Os4Al13 (C2/m): calculated and measured properties

Band gap
- lab: 0 eV (a metal, no gap)
- calculated, DFT-r2SCAN: 0.00 eV
- calculated, DFT-PBEsol: 0.00 eV
- calculated, SCAN: 0.00 eV
- calculated, PW91: 0.00 eV
- calculated, DFT-PBE: 0.00 eV